Compound	Symmetry	System	Method	Remark	Heat of formation [eV atom⁻¹]
C10H9ClN2O	P-1	-	MS-B86bl	doubtful: it includes the strain energy of another functional's geometry	-0.08
FeSnPb	Ima2	FM spin arrangement	r²SCAN	-	0.24
ordered TiSe0.25S0.75Te	Cm	-	rev-vdW-DF2	-	-1.05
MnFeHfGa2	I-4m2	-	GGA-PBEsol	-	-0.22
SrIn	Pm-3m	-	RPA@r2SCAN	-	-0.44
Ti3VN2	Imma	-	r²SCAN	-	-1.37
Fe3CoNi8	C2/m	-	GGA-PBEsol	-	-0.07
K2GaBSe4	Ama2	-	r²SCAN	doubtful: it includes the strain energy of another functional's geometry	-0.86
LaFI2	R3m	-	SevenNet-0+D3(BJ) (machine-learned potential)	-	-2.66
Os4Pt5	I4/mmm	-	AM05	doubtful: it includes the strain energy of another functional's geometry	0.08
Ag2CdGeTe3S	Cm	50% unlike-species pairs, Cm ordering	HSE	-	-0.29
V3Mn4Si	Pmmm	-	SOGGA	doubtful: it includes the strain energy of another functional's geometry	-0.21